Simulation summary

Compound; Space group; System; Functional; Result
manganese selenide; No. 36; -; DFT (r2SCAN); "maximum zone-centre vibrational frequency of the computational cell 220.8 cm⁻¹; max. atomic spin moment m_s 4.388 Bohr magnetons"
CaCuO2; P4/mmm; -; MACE-MPA-0 (machine-learned potential); maximum zone-centre vibrational frequency of the computational cell 564.5 cm⁻¹
GeMoO8Y2; No. 82; -; r2SCAN+D3(BJ); maximum zone-centre vibrational frequency of the computational cell 884.9 cm⁻¹
Br3Cl3RbScZn; No. 1; -; hybrid DFT (HSE06); "maximum zone-centre vibrational frequency of the computational cell 309.7 cm⁻¹; E_mix (ref. RbScZnBr6 and RbScZnCl6, both P312) 0.629 meV per atom"
BrHHfTe; No. 8; -; MACE-MPA-0+D3(BJ) (machine-learned potential); maximum zone-centre vibrational frequency of the computational cell 1114 cm⁻¹
Cl2Cs2KO4Rb; No. 8; -; DFT (r2SCAN); "maximum zone-centre vibrational frequency of the computational cell 1199 cm⁻¹; E_mix (ref. CsRbO2Cl and CsKO2Cl, both Cm) 0.684 meV per atom"
AlS; C2/m; -; HSE06+D3(BJ); maximum zone-centre vibrational frequency of the computational cell 519.9 cm⁻¹
Al4AuPt; No. 123; -; PET-MAD-S 1.6 (machine-learned potential); maximum zone-centre vibrational frequency of the computational cell 316.2 cm⁻¹
FeIr3; No. 123; under biaxial strain of +3.6% in the (110) plane, other dimensions fixed; PET-OMat-S (machine-learned potential); "maximum zone-centre vibrational frequency of the computational cell 190.5 cm⁻¹; strain energy per atom 68.26 meV per atom; average in-plane stress (σ_xx + σ_yy)/2 (tensile > 0) 21.51 GPa"
AsGaIn3P3; No. 6; -; DFT-PBEsol; "maximum zone-centre vibrational frequency of the computational cell 343.9 cm⁻¹; E_mix (ref. In3GaP4 and In3GaAs4, both Pmm2) 4.072 meV per atom"
CrCo2; C2/m; on the lattice of CrRh2; MACE-MPA-0 (machine-learned potential); maximum zone-centre vibrational frequency of the computational cell 139.7 cm⁻¹
AgCdGeNaSe4; No. 82; -; DFT (r2SCAN); maximum zone-centre vibrational frequency of the computational cell 273.4 cm⁻¹